First-principles data

With LDA, we obtain for BaSnCO [P3m1] (remark: doubtful: it includes the strain energy of another functional's geometry) a formation energy of -0.69 eV per atom.